Calculated properties

Crystal & Space group & Case & Method & Remark & Result \\
\hline
gaseous CrO2H(OiPr) & - & name: hydrido(isopropoxo)dioxochromium & G0W0@ωB97X-D3(BJ)//ωB97X-D3(BJ) & not checked against measurements & ionisation energy of occupied level 13, counted from the highest, degenerate levels grouped 15.6 eV; ionisation energy of occupied level 14, counted from the highest, degenerate levels grouped 16.4 eV; ionisation energy of occupied level 15, counted from the highest, degenerate levels grouped 17.1 eV; ionisation energy of occupied level 16, counted from the highest, degenerate levels grouped 20.2 eV; ionisation energy of occupied level 17, counted from the highest, degenerate levels grouped 23.2 eV; ionisation energy of occupied level 18, counted from the highest, degenerate levels grouped 25.2 eV \\
a 5-atom Mg cluster on Si(100)-(2×1), with one H on each dimer atom & - & unreacted with the surface & rev-vdW-DF2 & the same calculation in r2SCAN+rVV10 missed its lab check; a lower flat form between the capping groups may have been missed; a larger cell may hold a lower, longer shape; rests on an intact structure that is metastable against reacting with the surface; the flat form isn't level & total energy difference, heaped or upright configuration minus flat-lying configuration -0.15 eV \\
TiF₄ adsorbed on the F-precovered Si-terminated C54-TiSi₂(111) surface (13.2 F/nm²) & - & 1.36 nm² cell & rev-vdW-DF2 & this method missed its lab check on clean surfaces; the surface itself rearranges; the layer rearranges into a lower form than its reference; an adsorbed state may be short-lived; the layer has a lower arrangement that the search missed; the search may have missed a lower arrangement of the layer; may include a further rebuilding of the surface; the layer is metastable & E_ad (negative = bound) -0.31 eV; adsorption energy relative to that on the clean surface (positive = destabilized) -0.09 eV \\
WCl₆(g) + 3 H₂O(g) → W(s) + 3/2 O₂(g) + 6 HCl(g) & - & - & RPBE//rev-vdW-DF2 & this method missed its lab check, putting depositions too far uphill & reaction energy from total electronic energies 7.83 eV; reaction Gibbs energy at 200 °C with all gaseous species at partial pressures of 1 bar 4.95 eV; reaction Gibbs energy at 300 °C with all gaseous species at partial pressures of 1 bar 4.47 eV; reaction Gibbs energy at 400 °C with all gaseous species at partial pressures of 1 bar 3.99 eV \\
WC (tungsten carbide) & P6̄m2 & freestanding 1.28 nm thick membrane with (0001) surface orientation, made, 9 atomic layers, both faces W-terminated, with 6.8 O atoms/nm² adsorbed in an ordered layer on the top face, 300 K, current along [11-20] & PBEsol on rescaled r2SCAN geometries & not checked against measurements & conductance per unit width in the ballistic limit (Fermi energy shifted by -0.2 eV) 6.42 G₀/nm; conductance per unit width in the ballistic limit (Fermi energy shifted by -0.1 eV) 6.57 G₀/nm; conductance per unit width in the ballistic limit (Fermi energy shifted by +0.1 eV) 5.66 G₀/nm; conductance per unit width in the ballistic limit (Fermi energy shifted by +0.2 eV) 5.80 G₀/nm \\
reaction Al(dmap)(CH3)* → Al(CH3)* + dmap* on Al/Cu-terminated η2-CuAl(001) (axes b < c < a) & - & dmap: 1-dimethylamino-2-propoxide & r2SCAN+rVV10//rev-vdW-DF2 & the same calculation in rev-vdW-DF2 missed its lab check; DFT didn't follow the whole path & forward activation barrier from the adsorbed reactant 1.11 eV \\
amorphous oxide of In and Zn in the atomic ratio 1:1 & - & In atom (bonded to 6 O; 3.58 Å from the defect) at an O vacancy holding one H (charge +1; as H on metal; the missing O was bonded to 2 In and 2 Zn; nearest metals Zn at 1.9 Å, In at 2.1 Å, Zn at 2.6 Å, In at 3.0 Å and In at 3.6 Å) & r²SCAN & such values missed their lab check, which had only other elements; a learned potential made the glass & C_Q (e²qQ/h) of ¹¹⁵In -230 MHz; electric field gradient asymmetry parameter 0.82 \\
Ni2Al3 & P-3m1 & Mn on Ni's site & r²SCAN & - & QTAIM atomic charge q(Mn) -1.42 e; magnetic moment on the Mn atom 3.12 Bohr magnetons; Ω_rel 6.4 Å³; shortest Mn-Al interatomic distance 2.45 Å; shortest Mn-Ni interatomic distance 2.65 Å \\
Mo₃Al & Pm3̄n & vacancy-mediated migration of Ti, on Mo's site, paired with a vacancy of Mo & r²SCAN & - & QTAIM (Bader) net atomic charge of Ti at the saddle point 1.06 e; local magnetic moment on Ti in the transition state 0 Bohr magnetons; V_rel (saddle point) -0.1 Å³; minimum Ti-Mo distance at the transition state 2.47 Å; minimum Ti-Al distance at the transition state 2.69 Å \\
ZnO (P63mc) with Ta on 1.39% of the Zn sites (5.9×10²⁰ cm⁻³) & - & periodic array of neutral dopants, at the undoped r2SCAN lattice, site symmetry 3m, no spin-orbit coupling & TASK on r2SCAN geometries & not checked against measurements; another form is close in energy, and other methods may prefer it & ΔE_V on doping (host-core aligned) -0.019 eV; Bloch spectral weight of the VB edge 89 %; Ta character of the VBM 0.0 %; ΔE_C on doping (host-core aligned) 0.359 eV; retained spectral weight at the conduction band minimum (CBM) 66 %; CBM weight on Ta 1.1 % \\
rutile germanium dioxide & P4₂/mnm & Ru incorporated on the Ge sublattice (RuGe), net spin 2 μB at charge 0 and 1 μB at charge -1 & r²SCAN & such values missed their lab check & free-to-bound emission linewidth at 0 K (hole capture in charge state -1) 0.55 eV \\
α-cristobalite SiO₂(101) slab with single (Q3) silanols at a coverage of 4.9 nm⁻² & - & surface O atom (bonded to Si, and to Co of the adsorbate; 0.3 Å below the adsorbate-free surface's top heavy atom) beside the adsorbed product of the step O-Co(C5H5)* + H2O2 → O-Co(OOH)* + CpH (earlier: CoCp2 binds at O-H and loses Cp as CpH), coverage 0.61 per nm² & r2SCAN+rVV10 & the product may have lower forms & bond length d(O-Si) 1.59 Å; d(O–Co_ads) 1.82 Å \\